We ran DFT (PBEsol) on LiLa2NbO6 (P21/c) (+0.5% uniaxial strain along [001]) (remark: doubtful) and found that its hole effective mass (harmonic mean over directions) is 2.365 m₀. When HfScIr2 (P42/mmc) (+2.4% uniaxial strain along [100]) is calculated with r2SCAN meta-GGA, the lattice parameter c is 6.617 Å, the theoretical density is 14.79 g/cc, the average nearest-neighbor distance ⟨d_NN⟩ is 2.804 Å, the shortest center-to-vertex distance in the Hf coordination polyhedron is 2.797 Å, the longest Hf bond length in the first coordination shell is 2.812 Å and the average transverse strain is -1.282 %. When CuGaSi2O6 (R3) (+2% biaxial strain in the (0001) plane, other dimensions held) is calculated with DFT-LDA, the calculated direct band gap is 0.570 eV. We ran HSE06 hybrid DFT on AsPO4 (I41/a) (at 6 GPa) and found that its calculated E_gap is 4.58 eV. When Pd2AgSn (P4/mmm) (on the lattice of Pd2CuSn) is calculated with HSE06 hybrid DFT, the bulk modulus is 209 GPa. We ran HSE06+D3 on IBr3 (P-1) and found that its mean atomic volume is 38.9 Å3/atom. When SnY4S7 (P-3m1) (at 1 GPa) is calculated with B3PW91, the calculated direct band gap is 2.528 eV. We ran PET-OMAD-S (machine-learned potential) on InAl4AsSb4 (Imm2) and found that its bulk modulus is 51 GPa. We ran HSE06 hybrid DFT on Sr2AsI (R-3m) and found that its lattice parameter a is 4.618 Å, its lattice parameter c is 23.60 Å, its theoretical density is 4.311 g/cc and its average nearest-neighbor distance ⟨d_NN⟩ is 3.207 Å. We ran DFT-LDA on HgCu7 (Fm-3m) and found that its density of states N(E) averaged over approximately E_F ± 0.2 eV is 0.298 states/eV per atom. When chromium diarsenide (CrAs2) (Pnnm) is calculated with DFT (PBEsol) (remark: not the ground state; doubtful), the structural energy difference relative to the C2/m form is 78.00 meV/atom. We ran DFT (PBEsol) on vanadium monoselenide (VSe) (Cmcm) (-1.5% uniaxial strain along [010]) and found that its longest V bond length in the first coordination shell is 2.569 Å and its average transverse strain is 0.397 %. When KRhAu3C6N6 (P312) is calculated with r2SCAN meta-GGA, the formation energy from the elements is 0.16 eV per atom. When Ti2ZrMoSe8 (C2/m) (+3% biaxial strain in the (100) plane) is calculated with HSE06 hybrid DFT, the density of states N(E) averaged over approximately E_F ± 0.4 eV is 0.198 states/eV per atom, the spin polarization around the Fermi energy is 64.97 % and the largest atomic spin magnetic moment is 1.831 Bohr magnetons. When Ag8In3 (C2/m) is calculated with MACE-MPA-0 (machine-learned potential), the bulk modulus is 72 GPa. When MnFe3Co2Ni4 (Pmm2) is calculated with HSE06 hybrid DFT, the net magnetization is 2.00 μ_B/atom. We ran PET-OMat-S (machine-learned potential) on RuFe3Al4 (P4/mmm) (remark: without LO-TO splitting) and found that its highest phonon wavenumber at q = 0 (without LO–TO splitting) is 333 cm⁻¹. We ran PBEsol+DMFT on TaRh2Al5 (I4/mmm) (at 6 GPa) and found that its calculated E_gap is 0.00 eV. When ScPd2Sb (Immm) is calculated with PBEsol+SOC, the formation energy from the elements is -0.85 eV per atom. We ran optB88-vdW on TaNbIr6 (P-6m2) (remark: doubtful: it includes the strain energy of another functional's geometry) and found that its formation energy from the elements is -0.67 eV per atom. When PbSn5Se6 (C2/m) is calculated with r2SCAN meta-GGA, the mean distance d_avg of the 6 nearest atoms from the Se site is 3.024 Å. We ran WC on CsTiSe2 (C2/c) (-3% biaxial strain in the (100) plane, other dimensions held) and found that its net magnetization is 0.25 μ_B/atom. We ran r2SCAN meta-GGA on Sb2Ga3As5 (Imm2) and found that its formation energy from the elements is -0.21 eV per atom. When CrIn12 (Im-3) is calculated with PBEsol+SOC (remark: not the ground state), the net magnetization is 0.27 μ_B/atom.